Zr$_{4}$TiGa (P4/mmm, #123) by r2SCAN → atomic volume 20.9 A^3/atom
InGaSb (P6$_{3}$/mmc, #194) by SevenNet-l3i5 (machine-learned potential) → atomic volume 26.0 A^3/atom